Simulation summary

2H-NbTe2 (space group P63/mmc)
functional: r2SCAN
mean Nb spin moment together with the spin it induces in its surroundings: 0.83 Bohr magnetons

NiRh2 (space group Pmmm, #47)
functional: r2SCAN
atomic volume: 12.9 A^3/atom

La2AtBr5 (space group Pm, #6)
functional: r2SCAN+rVV10
hole mass along an axis tilted 2° from [101]: 1.1 m₀
effective mass of holes in the b direction: 1.4 m₀
m_h* along [10−1]: 6.6 m₀

Ni5Pd7 (space group C2/m, #12)
functional: HSE06
theoretical E_gap: 0.00 eV